We ran LDA on Cu2Sb-type MnAlGe (P4/nmm) (+2% biaxial strain in the (110) plane) and found that its net magnetization is 0.69 μB/atom. In experiments on unstrained MnAlGe (Cu2Sb type, P4/nmm), the saturation moment per atom is 0.567 μB (spontaneous moment).
When HfS (I41md) (biaxially strained by -1% in the (001) plane) is calculated with HISS, the calculated smallest direct gap is 0.630 eV, the E_strain is 3.842 meV atom⁻¹ and the mean biaxial stress (tension positive) is -3.682 GPa.